When Li₄TcH₅ in I4/m is calculated with DFT (r2SCAN), the in-plane (ab) hole effective mass is 3.4 m_e and the hole effective mass along c is 0.89 m_e.

When Sr₂MnUO₆ in P2₁/c is calculated with r2SCAN+U, the mh* (∥ b) is 2.0 m_e, the hole effective mass at 3 degrees from the direction perpendicular to the bc plane is 4.6 m_e and the effective mass of holes at 3° to the c-axis is 8.8 m_e.

When RbGa₃Br₈ in C2/m is calculated with r2SCAN+rVV10, the mh* (∥ b) is 2.4 m_e, the hole effective mass at 20 degrees from the direction perpendicular to the bc plane is 4.4 m_e and the effective mass of holes at 20° to the c-axis is 16 m_e.

When LaPrNd₂O₄Se₃ in Amm2 is calculated with DFT (r2SCAN), the effective mass of holes in the a direction is 0.24 m_e, the mh* (∥ b) is 0.95 m_e and the hole effective mass along c is 6.1 m_e.